Computed values

When Mn₃Pt intermetallic in No. 115 is calculated with r²SCAN, the one-dimensional rms displacement of Mn atoms at 0 K is 0.043 Å and the one-dimensional rms displacement of Pt atoms at 0 K is 0.030 Å.